Calculated properties

Formula  Space group  Functional  Result
CsAgRhF6  P312, no. 149  DFT (r2SCAN)  nearest neighbours (Rh–F) 1.93 Å; nearest neighbours (Ag–F) 2.42 Å; nearest neighbours (Cs–F) 2.99 Å
La2FeInO6  P21/c  r²SCAN+U  calculated least direct gap 2.52 eV
SrVSeO6  P-31c, no. 163  DFT (r2SCAN)  mean spins with what they induce (V) 1 μB
ordered Ge0.75Si0.25  P-4m2, no. 115  DFT (r2SCAN)  electron mass (in the ab plane) 0.13 m_e; electron mass (along c) 0.13 m_e
Rb2KLuI6  Fm-3m  r²SCAN+rVV10  field gradient Vzz (Rb) 0.00 ×10²¹ V/m²; field gradient Vzz (K) 0.00 ×10²¹ V/m²; field gradient Vzz (Lu) 0.00 ×10²¹ V/m²; field gradient Vzz (I) 12.5 ×10²¹ V/m²; field gradient's asymmetry (I) 0.00; quadrupole coupling size (I) 207 MHz
LiAl2PN4  I-42m  DFT (r2SCAN)  volume 10 Å³ per atom
LiFeGe2O6  C2/c  r²SCAN+U  energy above hull 16 meV/atom; density 4.43 g/cm³
KCu2Se2  I4/mmm  DFT (r2SCAN)  plasma frequency 2.64 eV; rms Fermi velocity 3.33 ×10⁵ m/s; resistivity times mean free path 24.4 ×10⁻¹⁶ Ω m²; lowest plasma frequency 1.21 eV; highest plasma frequency 3.12 eV; resistivity times mean free path along best axis 17.7 ×10⁻¹⁶ Ω m²